Compound	Space group	Case	Functional	Remark	Result	measured
freestanding HfO2 membrane with (111) faces and 5 cation layers, derived from the monoclinic P21/c polymorph	-	surface excess of 1 O per 49 Å² on each side, as peroxo species	r2SCAN+rVV10	not checked against measurements	mean cation–anion bond length in cation layer 1 (numbered from the surface, average of the two faces) 2.117 Å; mean cation–anion bond length in cation layer 2 (numbered from the surface, average of the two faces) 2.121 Å; mean cation–anion bond length in cation layer 3 (numbered from the surface, average of the two faces) 2.122 Å	-
CC(O)CHC(C)O adsorbate on Mo(111)	-	-	optB88-vdW//rev-vdW-DF2	the same calculation in rev-vdW-DF2 missed its lab check	formation energy taking CH4(g), H2O(g) and H2(g) as reference states 4.46 eV	-
polar orthorhombic (Pca21) HfO2 with Al on 12.5% of the cation sites and compensating vacancies on 3.12% of the O sites	-	stress-free, one quasi-random Hf28Al4O62 cell, lowest unconstrained path found for polarization reversal in 32 formula units	r2SCAN+rVV10	not checked against measurements; a more distorted form of the stress-free polar phase is lower	polarization switching barrier 72.5 meV per formula unit	-
HF2⁻ attack in aqueous solution that breaks the Si–Si bond of SiH2-Si on a (100)-type edge of a ten-atom silicon cage passivated with hydrogen	-	3 additional explicit H₂O, etchant at 1 mol L⁻¹, associative reaction path	ωB97M-V/SMD//B3LYP-D4	this method missed its lab check; rough, as its top isn't a saddle; B3LYP-D4 and ωB97M-V disagree, so the saddle may be misplaced	Gibbs free energy of activation ΔG‡ at 25 °C for the greatest climb from the reactants or any previously reached minimum 92.2 kJ/mol; log10 k (Eyring, per bond, k in s⁻¹, 25 °C, 1 M etchant) -3.4; log k_2 (Eyring, per bond, k_2 in M⁻¹ s⁻¹, 25 °C, infinite dilution) -3.4	-
(2×2)-O/Ru(0001) (0.25 ML, hcp hollow)	-	C atom (bonded to 2 H, N and C; one of 2 alike) of intact adsorbed SiMe3(NEt2), adsorbate coverage of 0.99 per nm²	r2SCAN on r2SCAN+rVV10 geometries	-	initial-state Bader charge of C (no core hole) 0.41 e; Bader charge of C with the core hole (hole charge included) -0.74 e; screening electrons gained by the adsorbate with the core hole (Bader count, which overstates charge transfer) 0.31; range of initial-state C 1s core-level shifts among like atoms (max − min) 0.21 eV	-
polar orthorhombic (Pca2_1) Hf0.5Zr0.5O2, Si on 3.12% of cation sites, uncompensated O vacancies on 3.12% of O sites	-	fully relaxed, one Zr16Hf15SiO62 special quasirandom structure (SQS), single-domain, x_1 along the long axis and x_3 along P, with P referenced to fluorite	DFT (LDA)	not checked against measurements	stiffness matrix element C11 367 GPa; stiffness matrix element C22 355 GPa; stiffness matrix element C33 359 GPa; stiffness matrix element C23 117 GPa; stiffness matrix element C13 111 GPa; stiffness matrix element C12 134 GPa	-
oxygen vacancy in amorphous In–Ga–Zn–O (In:Ga:Zn = 3:2:1)	-	model 4 (174 atoms/cell)	HISS	a learned potential made the glass; not checked against measurements	(+2/0) charge transition level below the conduction band minimum, between the most stable site of each charge state -0.21 eV	-
monoclinic P21/c HfO2 doped with 6.25% Si on the cation sites	-	σ = 0, single SQS configuration, Hf30Si2O64	DFT (LDA)	not checked against measurements	average high-frequency dielectric constant ε_∞ 4.89	-
transfer of (CH3)3CN from adsorbed Mo((CH3)3CN)(NH2) to the Mo/N-terminated β-Mo2N(001) surface to leave adsorbed Mo(NH2)	-	-	rev-vdW-DF2	this method missed its lab check; the program warned about an electronic state	reaction barrier measured from the adsorbed reactant 1.61 eV	-
thermal ALD of RhAl on Al/Rh-terminated RhAl(110) from [RhCl(CO)2]2, then Al(CH3)3	-	doses: 10 Pa for 2 s then 100 Pa for 10 s, with 5 s purges	a mean-field microkinetic model on optB88-vdW//rev-vdW-DF2 (worse than guessing on published processes)	this model missed its lab check; growth from the precursor alone may be false; the model has no sink for the precursor's carbon, so any that stays limits growth; saturation is unsure, as dense layers rebuild the surface; self-limited growth, off the film's composition, with solid C favoured	net Al gain per ALD cycle at a substrate temperature of 300 °C 0.73 atoms/nm²; net Rh gain per ALD cycle at a substrate temperature of 300 °C 8.5 atoms/nm²	-
a-InGaZnO (In:Ga:Zn = 3:1:2)	-	O atom (bonded to 2 In, 1 Ga and 1 Zn; 3.03 Å from the defect) at an O vacancy holding two H (charge +2; as one H on metal and a hydroxyl; the missing O was bonded to 1 In, 1 Ga and 2 Zn; nearest metals Zn at 1.7 Å, Ga at 2.0 Å, Zn at 2.1 Å, In at 3.0 Å and Ga at 3.4 Å)	LAK on r2SCAN geometries	such values missed their lab check; a learned potential made the glass; includes a lasting rearrangement of the glass	¹⁷O quadrupolar coupling constant C_Q 3.52 MHz	-
HF2⁻ attack on Si(GeH3)(SiH3)2–H (molecular model of SiGe) in water with rupture of the Si–H bond	-	3 additional explicit water molecules, 1 M etchant, direct pathway without adduct formation	ωB97M-V/SMD//B3LYP-D4	this method missed its lab check	electronic energy of the reactant complex relative to the isolated reactants -24.7 kJ/mol; electronic energy of the transition state relative to the separated reactants (Si-F forms, Si-H breaks and H transfer) 64.0 kJ/mol; electronic energy of the product complex relative to the isolated reactants -74.0 kJ/mol	-
B in place of one Rh atom 3.3 Å below the Si-terminated MnP-type RhSi(011) surface	-	axes b < a < c, B relaxes off the site	rev-vdW-DF2	-	z(B) − z(top atoms of clean surface) -2.60 Å; shift of B from its lattice site 1.50 Å; shortest d(B–Si) 2.08 Å; shortest d(B–Rh) 2.09 Å; AIM atomic charge q_B -0.75 e; largest host-lattice atomic displacement u_max 0.29 Å	-
gaseous SiMe3	-	name: trimethylsilyl radical	ωB97M-V//ωB97X-D3(BJ)	not checked against measurements	IP_vert 7.11 eV; IP_ad 6.05 eV; vertical electron affinity 0.31 eV; vertical detachment energy of the anion 1.44 eV	-
OH substituting for N in freestanding monolayer h-BN	-	-	rev-vdW-DF2	not checked against measurements	formation energy when neutral (from O2 gas, H2 gas and N2 gas) -0.63 eV	-
initially bare (110)-oriented rutile TiO2 after replacement of 0.9 × 10¹⁴ O atoms/cm² with 2 F per atom removed	-	reaction O(surface) + 2 HF(g) → 2 F(surface) + H2O(g), surface unit cell of 1.15 nm²	RPBE//r2SCAN+rVV10	not checked against measurements; a rebuilt layer, which a real surface needn't reach; sensitive to the slab's thickness	integral reaction energy at this coverage, averaged from zero coverage -1.51 eV	-
a-InGaZnO (In:Ga:Zn = 1:3:2)	-	Ga atom (bonded to 5 O; 3.55 Å from the defect) at an O vacancy holding one H (charge +1; as H on metal; the missing O was bonded to 3 Ga and 1 Zn; nearest metals Ga at 1.8 Å, Ga at 2.2 Å, Ga at 2.3 Å, Zn at 2.3 Å and Ga at 2.9 Å)	LAK on r2SCAN geometries	such values missed their lab check; a learned potential made the glass; the sign means little, as η is near 1	NQCC C_Q for Ga-71 -5.5 MHz	-
gaseous GaCl2(SMe)⁻	-	doublet, anion of: dichloro(methanethiolato)gallium	ωB97X-D3(BJ)	-	ZPE correction 1.121 eV; harmonic frequency of the softest vibrational mode 58 1/cm; maximum harmonic vibrational wavenumber 3148 1/cm	-
amorphous Ga-Zn oxide (Ga:Zn = 5:1)	-	Ga atom (bonded to 4 O; 3.32 Å from the defect) at interstitial H (charge +1; as a hydroxyl; nearest metals Ga at 2.4 Å, Zn at 2.4 Å, Ga at 2.6 Å, Ga at 3.1 Å and Ga at 3.2 Å)	DFT (r2SCAN)	such values missed their lab check; a learned potential made the glass	NQCC C_Q for Ga-71 -17.6 MHz; EFG asymmetry parameter η 0.10	-
iridium (Ir)	Fm-3m	isolated [100] nanowire with a diameter of 0.65 nm, made, 9 atoms per unit cell, T = 300 K, transport along the wire axis	PBEsol on rescaled r2SCAN geometries	not checked against measurements; functionals differ widely on its moments; its moments gain little, and may vanish with more k-points	Sharvin conductance at a Fermi-level offset of -0.2 eV 6.19 G₀; Sharvin conductance at a Fermi-level offset of -0.1 eV 5.29 G₀; Sharvin conductance at a Fermi-level offset of +0.1 eV 4.91 G₀; Sharvin conductance at a Fermi-level offset of +0.2 eV 6.02 G₀	-
InGaZnO4 in the amorphous state	-	Zn atom (bonded to 4 O; to 5 O without the defect; 2.41 Å from the defect) at interstitial H (charge -1; as a hydroxyl; nearest metals Zn at 2.4 Å, Ga at 2.7 Å, In at 2.8 Å, In at 2.9 Å and Zn at 3.3 Å)	HSE06 on r2SCAN geometries	such values missed their lab check; a learned potential made the glass; metals trap two of the electrons, and in HSE06 such forms are almost never as stable as charge +1; includes a lasting rearrangement of the glass	C_Q (e²qQ/h) of ⁶⁷Zn 27.4 MHz	-
the reaction cyclo[CH(SiI)CHCHCHCH]* → (Cp)* + SiI* on Si-terminated C54-TiSi2(111)	-	-	r2SCAN+rVV10//rev-vdW-DF2	the same calculation in rev-vdW-DF2 missed its lab check	reaction barrier measured from the adsorbed reactant 0.72 eV	-
SiClN(CH3)2* on Si-terminated NiSi2(111)	-	-	rev-vdW-DF2	-	Bader net charge Q_ads -0.27 e; adsorbate-induced work function change, one adsorbate per 1.15 nm² -0.45 eV; wavenumber of the stiffest harmonic adsorbate mode 3024 1/cm	-
wurtzite-structure (B4) CoO(0001) with 5.7 bridging OH per nm², standing in for the native oxide of cobalt	-	full inhibitor layer of (dimethylamino)trimethylsilane (bound by SiMe3(NMe2) + H* → SiC3H9* + C2H7N), 1.40 nm² periodic slab, molecular surface concentration 2.8 nm⁻²	HSE06-D3(BJ)//r2SCAN+rVV10	r2SCAN+rVV10 missed its lab check on layers' densities and losses; this layer may not form	mean ΔE_rxn per molecule -1.12 eV; reaction energy for re-adsorption of the most weakly bound molecule -1.32 eV	-
cubic zinc monoselenide	-	Ag on the Zn site	hybrid DFT (HSE06)	less sure for a partly filled d or f shell; the host's gap may be too narrow	charge-state transition level (0/1-) referenced to the VBM 0.48 eV; charge-state transition level (0/1-) under the CBM 1.94 eV	ZnSe (F-43m): defect level above the valence band = 430 meV, or 0.43 eV (for Ag, acceptor), defect level above the valence band = 431 meV (for Ag, acceptor)
tetragonal (P4mm) PbZr0.5Ti0.5O3(001) sandwiched between NbO2-terminated SrNbO3(001) electrodes under short-circuit conditions	-	17 cation planes thick, ending in PbO, ordered alloy, cubic perovskite SrNbO3 strained to fit the film, abrupt single-domain model	PBEsol with a finer k-mesh on r2SCAN+rVV10 geometries	the same calculation in r2SCAN+rVV10 missed its lab check; sensitive to spin; carriers spilled into the film in r2SCAN+rVV10, so barriers and fields reflect a pinned band edge, not the interface; includes any change in the interface's bonding	Φ_n(P away from electrode) − Φ_n(P toward electrode) 0.49 eV	-
free pair of neutral aluminum and cadmium atoms	-	lowest-lying state found, central collision (b = 0), energy in the centre-of-mass frame	scalar-relativistic Hartree-Fock	not checked against measurements	apsis of the collision at 1 eV 2.314 Å; apsis of the collision at 3 eV 2.002 Å; apsis of the collision at 10 eV 1.614 Å; apsis of the collision at 30 eV 1.300 Å; apsis of the collision at 100 eV 1.014 Å; apsis of the collision at 300 eV 0.777 Å	-
O3 adsorbed on GaN(0001) with NH2 on 3/4 of the top Ga atoms and NH3 on the remaining 1/4	-	molecular adsorption, coverage 0.95 nm⁻²	RPBE-D3//r2SCAN+rVV10	not checked against measurements; the slab has an unscreened polarization field; at best metastable, as a reacted form is lower in r2SCAN+rVV10	adsorption energy, negative when adsorption is favourable -0.41 eV	-
InP(100)-(2×2), ending in P dimers with one H each	-	etch step *In + *PH + HF(g) + HF(g) → *In-F + *PH-H + HF(g) (HF splitting its H-F bond over In and PH, with a second HF as the proton's relay), 1.39 nm² cell	RPBE//r2SCAN+rVV10	not checked against measurements	ΔE_co-ads of the two molecules prior to reaction (negative means binding) -0.53 eV; net reaction energy including product desorption, relative to the separated reactants -0.26 eV; reaction energy to the adsorbed products, referenced to the separated reactants, excluding desorption -0.45 eV; energy to desorb the gaseous product 0.19 eV	-
gas-phase dissociative ionization e⁻ + MoO2Cl2(SMe2) → MoOCl2(SMe2) + O⁺ + 2 e⁻	-	-	r2SCAN-D4//ωB97X-D3(BJ)	not checked against measurements; a ground state's spin is unsure	thermochemical threshold at 0 K 19.60 eV	-
MgCp2 adsorbed on β-Si3N4(0001) with 6.0 F and 6.0 NH per nm²	-	molecular adsorption, coverage 0.67 nm⁻²	ωB97M-V//r2SCAN+rVV10	not checked against measurements	adsorption energy, negative when adsorption is favourable -0.58 eV	-
asymmetric 22.6° grain boundary (13 -11 3)/(7 13 -9) (Σ13) in CsCl-type RuAl	-	-	DFT (r2SCAN)	-	V_exc per unit area 0.24 Å; smallest distance between two Al atoms 2.54 Å; shortest Al–Ru interatomic distance 2.37 Å; smallest distance between two Ru atoms 2.41 Å	-